Within r²SCAN+SOC, the (001) surface plane of tetragonal HgP₂ [P4₃2₁2] (9.8 Å film) (remark: doubtful: it includes the strain energy of another functional's geometry) is found to have a surface energy of 0.40 J/m².

monoclinic ZrBr₂I₂ [C2/c] was studied in rev-vdW-DF2 (remark: doubtful), where its mean electron effective mass equals 2.23 electron masses.